DFT results

At the transition-state theory on rev-vdW-DF2//r²SCAN+rVV10 level, the reaction [C5HF6O2]* + MoO2Cl2 → Cl* + [C5HF6O2]MoO2Cl* at a full inhibitor layer of hexafluoroacetylacetone (enol) (bound by Hhfac → C5HO2F6* + ½ H2; 2.8 per nm²), less one molecule per cell, on TiN (100), bare (1.78 nm² supercell, gas pressure 10 Pa) (remark: not checked against measurements; from a constrained structure, not a true saddle; its electronic state is in doubt; no saddle was found; with estimated vibrations) shows a log10 of the probability of reaction per gas-surface collision at 400 °C of 0.0.
According to optB88-vdW//r²SCAN+rVV10, the reaction Ru(tmm)(CO)3 → C7H5O3Ru* + H* (by C-H scission; Ru(tmm)(CO)3 = tricarbonyl(trimethylenemethane)ruthenium) on bare Cu(100) (1.01 nm² cell) (remark: r2SCAN+rVV10 missed its lab check on barriers) has a transition-state energy relative to the separated reactants of 0.43 eV.
According to transition-state theory on rev-vdW-DF2//r²SCAN+rVV10, the reaction O-H* + InCp → O-In* + CpH (InCp = (cyclopentadienyl)indium) at a full inhibitor layer of (dimethylamino)trimethylsilane (bound by SiMe3(NMe2) + H* → SiC3H9* + C2H7N; 2.5 per nm²) on amorphous HfO2 surface with an OH density of 6.7 nm⁻² (1.19 nm² supercell, gas pressure 10 Pa) (remark: not checked against measurements; one patch of a glass that a learned potential made; with estimated vibrations) has an activation energy of the reaction from the adsorbed state, from the local Arrhenius slope at 250 °C of 1.04 eV, a log10[k(250 °C)/s⁻¹] for the adsorbed precursor state reacting of 2.4, a log10 of the rate constant of the reverse reaction in s⁻¹ at 250 °C of 5.2 and a log10 of the probability of reaction per gas-surface collision at 250 °C of -9.6.
According to transition-state theory on rev-vdW-DF2//r²SCAN+rVV10, MoO2Cl2 adsorbed on a full inhibitor layer of phenylphosphonic acid (bound by PhPO3H2 + OH* → PC6H6O3* + H2O; 3.4 per nm²), less one molecule per cell, on amorphous SiO2 surface with an OH density of 4.1 nm⁻² (surface cell area 1.45 nm²) (remark: not checked against measurements; one patch of a glass that a learned potential made; the slab has a lower form; with estimated vibrations) has an Arrhenius parameter Ea of molecular desorption at 400 °C of 1.15 eV, a log10 k_des (k_des in s⁻¹) for desorption of the intact molecule at 250 °C of 7.0, a log10 k_des (k_des in s⁻¹) for desorption of the intact molecule at 400 °C of 9.5 and a log10 k_des (k_des in s⁻¹) for desorption of the intact molecule at 550 °C of 11.1.